* tetragonal Ga1 N1 Sr1 [P4/nmm, tetragonal]: GGA-PBEsol B0 68 GPa
* rhombohedral Ca1 Hg1 Se2 [R-3m, rhombohedral]: GGA-PBEsol (remark: doubtful: the cell is unstable against strain in DFT) B0 64 GPa
* ZrNbCSi [P-3m1]: GGA-PBEsol B0 188 GPa
* chalcopyrite CuAlSe2 [I-42d, tetragonal]: PET-OMAD-S (machine-learned potential) B0 70 GPa; vs experiment: bulk modulus = 84 GPa (chalcopyrite)
* orthorhombic Co1 W2 [Fmmm, orthorhombic]: r²SCAN B0 304 GPa
* hexagonal Ga3 Ge2 Ti3 Zn1 [P-62m, hexagonal]: MACE-MPA-0 (machine-learned potential) B0 117 GPa
* Co2P2SeS [P21]: PBEsol+U B0 158 GPa
* Zn3S2Te [P3m1]: PET-MAD-S 1.6 (machine-learned potential) B0 63 GPa
* AuCrO2 [Cmcm]: r²SCAN B0 181 GPa
* rhombohedral Ba1 Rh1 Si2 [R-3m, rhombohedral]: PET-OMAD-S (machine-learned potential) B0 83 GPa
* TiRhAs [F-43m]: GGA-PBEsol B0 173 GPa
* Re2As3P5 [P1]: GGA-PBEsol B0 147 GPa
* rhombohedral N3 V2 Zr1 [R32, rhombohedral]: MACE-MPA-0 (machine-learned potential) B0 233 GPa
* Al4P2AsSb [I-4]: GGA-PBEsol B0 73 GPa
* NaCaTeI [R3m]: GGA-PBEsol B0 22 GPa
* tetragonal Cr2 La2 O3 Se2 [I4/mmm, tetragonal]: PET-OMat-S (machine-learned potential) (remark: not the ground state) B0 73 GPa
* Heusler HfRu2Sn: GGA-PBEsol B0 222 GPa
* monoclinic Cu4 S3 Se3 Zr2 [Cm, monoclinic]: PET-OMAD-S+D3(BJ) (machine-learned potential) B0 63 GPa
* tetragonal As2 Cd1 [I4122, tetragonal]: GGA-PBEsol B0 45 GPa
* OsTlCl6 [R-3m]: GGA-PBEsol B0 13 GPa
* tetragonal Au1 K5 O2 Se1 [P4/mmm, tetragonal]: GGA-PBEsol B0 26 GPa
* tetragonal Al4 As2 P1 Sb1 [P-4m2, tetragonal]: r²SCAN B0 73 GPa
* orthorhombic Au3 Ni1 Sr2 Zn4 [Amm2, orthorhombic]: GGA-PBEsol B0 77 GPa
* rhombohedral Al7 As3 N1 P3 [R3m, rhombohedral]: GGA-PBEsol B0 85 GPa